According to DFT (r2SCAN), Cu₆KP₂ in P4/mmm has a shear modulus of 22 GPa and a Young's modulus of 56 GPa.

According to r2SCAN+U, MnO₅V₂ in Cmcm has a shear modulus of 65 GPa and a Young's modulus of 173 GPa.